ordered In$_{0.5}$Al$_{0.5}$P (P-4m2, No. 115), Mn$_{\mathrm{Al}}$, best-case growth conditions for incorporation, μ_Mn = -0.71 eV and μ_Al = -0.98 eV with the elemental standard states as zero by r2SCAN with HSE06 band edges (remark: not checked against measurements) -> defect formation energy at the valence band maximum (q = 0) 1.05 eV, defect formation energy at the valence band maximum (q = -1) 1.69 eV, defect formation enthalpy with the Fermi energy at midgap 0.55 eV